Computed values

At the MS-PBEl level, PtPdV6SiGe3 [Pm] (remark: doubtful: it includes the strain energy of another functional's geometry) shows an energy of mixing from PtPdV6Si4 and PtPdV6Ge4 in the Pm structure of -0.129 meV/atom.